Simulation summary

r2SCAN gives K3Y3TcO8 (R-3m, No. 166) a hole mass (in the ab plane) of 2.4 m_e and a hole mass (along c) of 7.0 m_e.
r2SCAN gives Mn3Zn2Ga2 (C2/m, No. 12) a nearest neighbours (Zn–Zn) of 2.49 Å, a nearest neighbours (Zn–Ga) of 2.59 Å and a nearest neighbours (Mn–Ga) of 2.60 Å.